| Crystal | Space group | System | Method | Remark | E_surf [J m⁻²] |
|---|---|---|---|---|---|
| monoclinic Ni2GeSi | P2_1 | (100) facet, 18.2 Å film | RPBE | doubtful: it includes the strain energy of another functional's geometry | 0.29 |
| rhombohedral AlCu | R-3m | (10-10) facet, 6.4 Å film | PBEsol | doubtful: it includes the strain energy of another functional's geometry | 1.13 |